First-principles data

Crystal & Symmetry & Case & Functional & Density of states within about 0.2 eV of the Fermi energy [states/eV per atom] \\
\hline
tetragonal Hf5MoRu4(101) slab & P4/mmm & 9.5 Å slab & HSE & 0.372 \\